DFT results

Au₇Ag intermetallic (Pmmm), uniaxially strained by +1.5% along [001], zero transverse strain / r2SCAN / calculated band gap 0.0 eV
cubic antiperovskite Ca₃NAs / MACE-MPA-0 (machine-learned potential) / shear modulus (Hill average) 46.28 GPa / Young's modulus (Hill average) 112.0 GPa / elastic constant C11 126.5 GPa / elastic constant C12 33.46 GPa / elastic constant C44 46.11 GPa / Poisson's ratio (Hill average) 0.210
Pd₃Co₅Si₂Ge₂ (Pmm2), at 4.5 GPa / LDA / magnetic moment 0.1 μB/atom
orthorhombic ZnSiN2 (Pna21), +3% uniaxial strain along [010], other dimensions held / HSE06@PBE / calculated smallest direct gap 4.675 eV
AlBNP (P6̄m2), in the GaBNP lattice / LDA / hole mass (harmonic mean over directions) 0.209 m_e
platinum palladium cobalt silicide PtPdCo₂Si₄ (Pm), uniaxial strain ∥ [010]: -2% / PBE / longest distance from Pt to its first shell of neighbours 2.924 Å / mean transverse strain 0.777 %
LiAlCr4S8 (F-43m) / PBE / electron effective mass 0.52 m_e
AlGa₂PAs₂ (I4̄m2) / r2SCAN / hole mass (harmonic mean over directions) 0.208 m_e
Ge3As4 (P-43m) / PBE / lattice constant a 5.523 Å / density 5.101 g/cm³ / mean distance to the nearest neighbour 2.508 Å
CrVBi₂ intermetallic (P3̄m1), (0001) in-plane biaxial strain of +0.8% / PBEsol / lattice constant a 4.088 Å / lattice constant c 6.053 Å / density 9.873 g/cm³ / mean distance to the nearest neighbour 2.797 Å / shortest distance from Bi to its first shell of neighbours 2.791 Å / longest distance from Bi to its first shell of neighbours 2.817 Å
NiCuAl2 (P4/mmm), +1% biaxial strain in the (100) plane / PBEsol / density of states within about 0.2 eV of the Fermi level 0.224 states/eV per atom / mean Fermi velocity 9.213 10⁵ m/s / energy relative to the unstrained cell 1.471 meV/atom / mean in-plane stress, positive in tension 1.878 GPa
RuIrNiCu (Pmm2) / LDA / density of states within about 0.2 eV of the Fermi level 1.012 states/eV per atom / mean Fermi velocity 3.020 10⁵ m/s